We ran DFT-PBEsol on MnRuCo2Ni4 [#25] and found that its E_form is 0.07 eV/atom.
We ran DFT-PBEsol on TaMoN2 [#164] and found that its E_form is -0.89 eV/atom.
When CoPtMnNi [#99] is calculated with SCAN (remark: doubtful: it includes the strain energy of another functional's geometry), the E_form is -0.17 eV/atom.
We ran DFT-PBEsol on Sc2In3AlN6 [Amm2] and found that its E_form is -0.73 eV/atom.
When LaYAl2O6 [Imm2] is calculated with DFT-PBEsol, the E_form is -3.37 eV/atom.
When BaAu2Se2 [#139] is calculated with DFT-PBE, the E_form is -0.67 eV/atom.
When GeSi7 [R3m] is calculated with DFT-r2SCAN, the E_form is 0.00 eV/atom.
We ran r2SCAN+rVV10 on La2AsO2 [I4/mmm] (remark: doubtful: it includes the strain energy of another functional's geometry) and found that its E_form is -2.99 eV/atom.
We ran r2SCAN+rVV10 on Sr2TiNbO6 [#123] (remark: doubtful: it includes the strain energy of another functional's geometry) and found that its E_form is -3.40 eV/atom.
We ran revPBE on CuAlO2 [#166] (remark: doubtful: it includes the strain energy of another functional's geometry) and found that its E_form is -1.71 eV/atom.
We ran PBE+U on CsCrF4 [#189] and found that its E_form is -3.11 eV/atom.
When Mn2Co4HgGe [R-3m] is calculated with DFT (LDA), the E_form is 0.04 eV/atom.
We ran PBE+U on CaGd2OS3 [Pnma] and found that its E_form is -2.65 eV/atom.
When VMoSe2Te2 [#156] is calculated with rev-vdW-DF2, the E_form is -0.48 eV/atom.
When PbSi6C7 [I-4m2] is calculated with PET-OMat-S (machine-learned potential), the E_form is 0.07 eV/atom.
When Ti2VCN2 [#12] (ordered C2/m structure) is calculated with DFT-PBE, the E_form is -1.31 eV/atom.
We ran PET-MAD-S 1.6 (machine-learned potential) on VTa2CN2 [P3m1] and found that its E_form is -1.05 eV/atom.
We ran AM05 on Ag9InAuBi [#156] and found that its E_form is 0.00 eV/atom.
We ran DFT (LDA) on Ta2VMoC2 [#156] (remark: doubtful: it includes the strain energy of another functional's geometry) and found that its E_form is -0.47 eV/atom.
We ran PET-MAD-S 1.6 (machine-learned potential) on a two-dimensional crystal of CdSb2SnS6 and found that its E_form is -0.21 eV/atom.
When Cd4SeTe3 [#115] is calculated with DFT-r2SCAN, the E_form is -0.60 eV/atom.
When ScSbNi2O6 [R3] is calculated with PBE+U, the E_form is -2.19 eV/atom.
When Pb2SrCl6 [I4/mmm] is calculated with PET-OMAD-S (machine-learned potential), the E_form is -1.45 eV/atom.
We ran DFT-PBE on LN-type ZnTiO3 (remark: doubtful: it includes the strain energy of another functional's geometry) and found that its E_form is -2.33 eV/atom. Experimentally, ZnTiO3 (R-3) has a formation enthalpy of -309.1 kcal/mol (298 K).
We ran DFT-PBEsol on MgHg3SeTe3 [#123] and found that its E_form is -0.25 eV/atom.
When In2BiSe4 [#126] is calculated with DFT (LDA), the E_form is -0.43 eV/atom.
We ran PET-OMat-S (machine-learned potential) on TaSnPt2Se8 [#10] (remark: doubtful: it includes the strain energy of another functional's geometry) and found that its E_form is -0.40 eV/atom.
When ZrMoN2 [#187] is calculated with PET-OMat-S (machine-learned potential), the E_form is -1.01 eV/atom.
We ran SevenNet-0 (machine-learned potential) on YLuSi2O7 [#5] and found that its E_form is -3.29 eV/atom.
We ran SevenNet-l3i5 (machine-learned potential) on Na2Te [Fm-3m] and found that its E_form is -0.95 eV/atom. When it is measured, the formation enthalpy is -82 kcal/mol (CaF2 type, 298 K).
When LiLaW2S8 [#82] is calculated with DFT-PBEsol, the E_form is -0.79 eV/atom.
We ran MACE-MPA-0 (machine-learned potential) on Pd8In3Bi [P-6m2] and found that its E_form is -0.43 eV/atom.